At the r²SCAN+U level, Fe<sub>9</sub>O<sub>24</sub>Ti<sub>7</sub> (space group P1, no. 1) shows a bulk modulus K of 189 GPa. At the r²SCAN+rVV10 level, Ag<sub>3</sub>Al<sub>5</sub> (space group Cm, no. 8) shows an atomic volume of 16.2 Å³/atom. At the the study of doping limits (r²SCAN, against HSE06's band edges) level, BaMgO<sub>6</sub>SrTe (space group F-43m, no. 216) shows a p-type doping limit above the VBM of 0.77 eV. At the derived from HSE06, and from the study of a defect (r²SCAN, against HSE06's band edges) level, Zr at the Ta position in calciotantite (CaO<sub>11</sub>Ta<sub>4</sub>) shows a distance from the dopant's acceptor transition level to the nearer of the VBM and CBM of 1.32 eV. At the DFT-r2SCAN level, Cu<sub>6</sub>Th<sub>5</sub> (space group Cmmm, no. 65) shows a ρ of 10.70 g/cm3, a decomposition energy (negative if stable) of 16 meV per atom, a cohesive energy (E<sub>coh</sub>) of 4.96 eV/atom and a DOS at the Fermi level of 0.86 per eV per atom. According to DFT-r2SCAN, the (1 1 4) facet of Nb<sub>2</sub>TcZr (space group Immm, no. 71) has a surface formation energy of 2.54 J/m^2. At the DFT-r2SCAN level, GdInPd (space group Pnma, no. 62) shows a bulk modulus K of 92 GPa. At the r²SCAN+U level, CuTi5Nb18O36 (space group P1) shows a bulk modulus K of 153 GPa. According to DFT-HSE06, Au<sub>2</sub>GeHgS<sub>3</sub>Se (space group Cm, no. 8) has a theoretical electronic band gap of 1.15 eV. At the r²SCAN+U level, Cr<sub>4</sub>O<sub>32</sub>P<sub>8</sub>RhSn<sub>3</sub> (space group Cm, no. 8) (remark: the magnetic order is undecided) shows a net magnetic moment μ of 0.27 μB/atom. At the DFT-HSE06 level, Ba<sub>3</sub>La<sub>4</sub>O<sub>9</sub> (space group R3, no. 146) shows a theoretical minimum direct energy gap of 4.38 eV. According to r²SCAN+rVV10, alpha-PbO2-type GeO<sub>2</sub> has a ρ of 6.38 g/cm3, a decomposition energy (negative if stable) of 33 meV per atom and a cohesive energy (E<sub>coh</sub>) of 5.12 eV/atom. When GeO2 (amorphous, vitreous) is measured, the density is 3.637 g/cm³ (298 K). When GeO2 (rutile, P42/mnm) is measured, the cohesive energy is 340.9 kcal/mol, or 4.928 eV per atom. According to DFT-r2SCAN, the (111) surface of Pd4Cu3 (space group C2/m) has a surface formation energy of 1.60 J/m^2. At the DFT-HSE06 level, a neutral S vacancy in BeHgS<sub>2</sub> (space group I-42d, no. 122) (S-rich) shows a formation energy of 2.03 eV. According to HSE06, as a correction to r²SCAN+rVV10, the (3 1 2) facet of ordered Cd<sub>0.2</sub>Zn<sub>0.8</sub>S (space group I-4, no. 82) has an ionization energy I from DFT-HSE06 of 6.75 eV and an EA (HSE06, most stable surface) of 3.66 eV. At the RPBE level, the (0 0 1) facet of SnTeZr (space group P4/nmm, no. 129) shows a H adsorption energy (RPBE) of 0.63 eV, a ΔE_OH* (RPBE) of 0.10 eV and a RPBE adsorption energy of H relative to that of OH of 0.53 eV.